Calculated properties

ωB97M-V//ωB97X-D3(BJ) predicts that the WCl4(OH2)⁺ + Cl dissociation pathway of isolated WCl5(OH2)⁺ (remark: not checked against measurements; a structure keeps a stray imaginary mode) has a 0 K dissociation energy of 1.96 eV.

ωB97M-V//ωB97X-D3(BJ) gives HfF4⁻(g) → HfF3⁻(g) + F(g) (remark: not checked against measurements) a 0 K dissociation energy of 6.08 eV.

ωB97M-V//ωB97X-D3(BJ) predicts that the gas-phase dissociation SiH3(nPr)⁺ → SiH2(nPr) + H⁺ (remark: not checked against measurements) has a 0 K dissociation energy of 7.78 eV.

ωB97M-V//ωB97X-D3(BJ) gives the gas-phase dissociation Rh(iPr-amd)(CO)⁺ → Rh(iPr-amd) + CO⁺ (iPr-amd: N,N'-diisopropylacetamidinato) (remark: not checked against measurements; a ground state's spin is unsure; spin-contaminated) a 0 K dissociation energy of 9.66 eV.

ωB97M-V//ωB97X-D3(BJ) predicts that the gas-phase dissociation ZrF4(PH3)⁺ (in loosely held pieces) → ZrF4⁺ + PH3 (remark: not checked against measurements) has a 0 K dissociation energy of 4.44 eV.

ωB97M-V//ωB97X-D3(BJ) gives formation of the O⁺ fragment ion from gaseous FSO3H⁺ by neutral loss of HOSFO (parent molecule: fluorosulfonic acid) (remark: not checked against measurements) a 0 K dissociation energy of 5.97 eV.

ωB97M-V//ωB97X-D3(BJ) predicts that MnBr(CO)⁻(g) → Mn(CO)⁻(g) + Br(g) (remark: not checked against measurements; spin-contaminated; the ion may have a lower form) has a 0 K dissociation energy of 4.27 eV.

ωB97M-V//ωB97X-D3(BJ) gives the ZrCl⁺ + I dissociation pathway of isolated ZrClI⁺ (remark: not checked against measurements) a 0 K dissociation energy of 3.21 eV.

ωB97M-V//ωB97X-D3(BJ) gives the gas-phase dissociation WOCl4(OMe2)⁺ → WOCl3(OMe2) + Cl⁺ (remark: not checked against measurements) a 0 K dissociation energy of 5.63 eV.

ωB97M-V//ωB97X-D3(BJ) gives the unimolecular decomposition of gaseous Ni(NH2)⁻ to NH2 and the atomic anion Ni⁻ (remark: not checked against measurements; the double hybrid and the other functionals disagree; a ground state's spin is unsure) a 0 K dissociation energy of 2.47 eV.

ωB97M-V//ωB97X-D3(BJ) gives formation of the H⁺ fragment ion from gaseous SnH3(NiPr2)⁺ by neutral loss of SnH2(NiPr2) (remark: not checked against measurements) a 0 K dissociation energy of 9.34 eV.

ωB97M-V//ωB97X-D3(BJ) gives the gas-phase dissociation MoO2Cl(NEtMe)⁺ → MoO2(NEtMe)⁺ + Cl (remark: not checked against measurements; the ion is at best metastable) a 0 K dissociation energy of 3.36 eV.